{"compound": "Cl:Si0.5Ge0.5(100)-2×1 with one terminal Cl on each of the two atoms of every dimer", "system": "recoil ejection of SiCl from the surface, SiCl given a 8.721 eV kick as a whole normal to and out of the surface, 2 Si-Si and 1 Si-Ge bonds to the surface, Si lying 2.10 Å below the top atom, 1.22 nm² lateral cell, 0 K, one MD run", "method": "r2SCAN molecular dynamics", "upward displacement of the SiCl after 120.33 fs [Å]": 3.51, "upward displacement of the SiCl after 151.7 fs [Å]": 4.04}